Simulation summary

| compound | system | theory | remark | energy with respect to surface-adsorbed O [eV] |
|---|---|---|---|---|
| subsurface interstitial O under the Rh(111) surface | the most weakly bound atom of an adsorbed layer of 5.3 O atoms/nm² (3 per cell), with the others left on the surface, most stable site 2.15 to 4.3 Å deep | r²SCAN+rVV10 on rescaled rev-vdW-DF2 geometries | the same calculation in rev-vdW-DF2 missed its lab check on pure metals; the slab may have a lower magnetic state | 3.01 |
| interstitial oxygen just below the iridium (111) surface | the most weakly bound atom of an adsorbed layer of 5.2 O atoms/nm² (3 per cell), with the others left on the surface, most stable site 2.15 to 4.3 Å deep | BEEF-vdW on rescaled rev-vdW-DF2 geometries | the same calculation in rev-vdW-DF2 missed its lab check on pure metals | 3.72 |
| oxygen interstitial in the subsurface region of C54-TiSi2(111) (Si-terminated) | axes a < b < c, the most weakly bound atom of an adsorbed layer of 4.4 O atoms/nm² (3 per cell), with the others left on the surface, most stable site up to 2.15 Å deep | BEEF-vdW on rescaled rev-vdW-DF2 geometries | the same calculation in rev-vdW-DF2 missed its lab check on pure metals; the clean surface is partly reconstructed; metastable, as a structure with a displaced host atom lies lower | 1.37 |
| subsurface interstitial O under the Ni-terminated δ-Ni2Si(100) surface | axes b < a < c, the most weakly bound atom of an adsorbed layer of 5.7 O atoms/nm² (3 per cell), with the others left on the surface, most stable site 2.15 to 4.3 Å deep | BEEF-vdW on rescaled rev-vdW-DF2 geometries | the same calculation in rev-vdW-DF2 missed its lab check on pure metals; reference state: metastable, as a structure with a displaced host atom lies lower | 2.39 |